Computed values

As-site Ga near the Al2O3/GaAs(001) interface with arsenic-terminated GaAs, 6.5 Å into the GaAs from interface 2, the lower As-terminated (001) face of GaAs against Al2O3, at a site bonded to 4 Ga
functional: DFT-r2SCAN
remark: one site in one model; shallow levels aren't counted
lowest-energy charge state with the Fermi level at the GaAs valence band edge: 0.00 e
equilibrium charge state with EF at the conduction band edge of GaAs: -2 e